Simulation summary

MACE-MPA-0 (machine-learned potential) predicts that Zr3NbC2N2 (R-3m) has an energy of formation of -1.26 eV/atom.
MACE-MPA-0 (machine-learned potential) gives Al2Ni (C2/m, No. 12) an energy of formation of -0.29 eV/atom.
In experiments on HfO2 (phase not stated), the formation enthalpy is -1118 kJ/mol, or -3.862 eV/atom (298 K). LDA predicts that hafnium dioxide (Pmn21, No. 31) (remark: doubtful: it includes the strain energy of another functional's geometry) has an energy of formation of -3.98 eV/atom.
r2SCAN-L predicts that Nb2IrRh (P4/mmm) has an energy of formation of -0.49 eV/atom.
HSE06 gives PtCoW2 (I4/mmm, No. 139) (remark: doubtful: it includes the strain energy of another functional's geometry) an energy of formation of 0.10 eV/atom.
MACE-MPA-0+D3(BJ) (machine-learned potential) predicts that ScBiSe3 (R3m) has an energy of formation of -1.06 eV/atom.
WC predicts that HfPo (P63/mmc, No. 194) has an energy of formation of -0.12 eV/atom.
Measurements on PbCa (P4/mmm) find a formation enthalpy of -119.7 kJ/mol. r2SCAN+SOC gives PbCa (P4/mmm, No. 123) (remark: doubtful: it includes the strain energy of another functional's geometry) an energy of formation of -0.68 eV/atom.
r2SCAN+D3(BJ)-ATM predicts that ScRbS2 (R-3m, No. 166) has an energy of formation of -2.09 eV/atom.
HSE06 predicts that Y6PtZn5 (Cmmm) (remark: doubtful: it includes the strain energy of another functional's geometry) has an energy of formation of -0.57 eV/atom.
LDA predicts that Hg3Cs2Ge2S8 (P-1, No. 2) (remark: doubtful: it includes the strain energy of another functional's geometry) has an energy of formation of -0.65 eV/atom.
rev-vdW-DF2 predicts that an ultrathin sheet of orthorhombic germanium(II) sulfide (Pnma, No. 62) (1 layer) (remark: doubtful: it relaxed to a cell whose proportions differ from the given one's by over 8%) has an energy of formation of -0.27 eV/atom.
optB86b-vdW gives ScYGe2 (Pmc21, No. 26) (remark: doubtful: it includes the strain energy of another functional's geometry) an energy of formation of -0.89 eV/atom.
r²SCAN predicts that Rh5Sn (Cmmm) has an energy of formation of -0.16 eV/atom.
PBEsol gives YCaTeSe (R3m, No. 160) an energy of formation of -1.72 eV/atom.
SOGGA11 predicts that Be2Si2PSbAs2 (P1, No. 1) (remark: doubtful: it includes the strain energy of another functional's geometry) has an energy of formation of -0.16 eV/atom.